Computed values

Q: What does r2SCAN+SOC give for B2 AuMg in Pm-3m (under biaxial strain of +0.75% in the (001) plane)?
A: The density of states within about 0.2 eV of the Fermi energy is 0.274 states/eV per atom, the average Fermi velocity is 13.49 10⁵ m/s, the strain energy is 0.521 meV/atom and the mean in-plane stress (negative in compression) is 0.340 GPa.

Q: What does GGA-PBEsol give for InGa5As6 in P31m (+3% [11-20] uniaxial strain, lateral dimensions fixed)?
A: The calculated band-gap energy is 0.0 eV.

Q: What does r²SCAN give for Ba2Ag in I4/mcm (in the Ca2Ag lattice)?
A: The mean nearest-neighbour distance is 3.203 Å and the average distance from the Ba site to its 4 nearest neighbors is 3.203 Å.

Task: estimate the r²SCAN result for potassium orthovanadate in I-42m ((001)-plane biaxial strain: +2%, cell clamped out of plane).
Answer: wavenumber of the lowest-lying optical phonon at the Brillouin zone centre (negative if imaginary) 68.44 cm-1, average electronic part of the relative permittivity 2.439, static refractive index n(0) averaged over directions 1.562 and linear birefringence (e-ray index minus o-ray index) -0.002

Task: estimate the GGA-PBEsol result for Al2SiS in I-42d.
Answer: elastic stiffness constant C33 103.1 GPa, elastic stiffness constant C44 42.68 GPa, ν_VRH 0.293, polycrystalline longitudinal sound velocity 7.168 km s⁻¹, transverse sound velocity vt of the polycrystalline aggregate 3.880 km s⁻¹ and elastic Debye temperature θD 463.5 K

Q: What does GGA-PBEsol give for YTaAl in P4/nmm?
A: The volume per atom is 22 Å3/atom.

Q: What does GGA-PBEsol give for Ru2Al2Ge in P-3m1?
A: The elastic stiffness constant C33 is 315.2 GPa, the elastic stiffness constant C44 is 69.49 GPa, the ν_VRH is 0.318, the polycrystalline longitudinal sound velocity is 6.159 km s⁻¹, the transverse sound velocity vt of the polycrystalline aggregate is 3.183 km s⁻¹ and the elastic Debye temperature θD is 427.5 K.

Q: What does HSEsol give for Na2IrNi in R3m?
A: The calculated band-gap energy is 0.0 eV.